Calculated properties

Ni substituting for Ru at the Σ5 (310)[001] symmetric tilt grain boundary in CsCl-type RuAl, one solute atom per 0.84 nm² / GGA-PBEsol (remark: not checked against measurements) / minimum segregation energy over all sites, relative to a substitutional site in bulk RuAl (negative if bound) 0.15 eV